{"compound": "Ir(111) surface, no adsorbates or surface termination groups", "system": "reaction BCl3 → BCl2* + Cl* (dissociative adsorption), 1.02 nm² supercell", "method": "r²SCAN+rVV10", "Bader net atomic charge on the reacting Ir atom, transition state [e]": 0.12, "Bader net atomic charge on the reacting B atom, transition state [e]": 1.43, "Bader net atomic charge on the reacting Cl atom, transition state [e]": -0.43}
{"compound": "pristine IrO2(110) surface", "system": "etch step Cl2(g) → 2 Cl (each on 1 Ir) (Cl2 breaking its Cl-Cl bond), 1.20 nm² supercell", "method": "r²SCAN+rVV10", "remark": "the saddle may be that of another motion", "QTAIM charge of the reacting Ir atom in the transition state [e]": 1.70}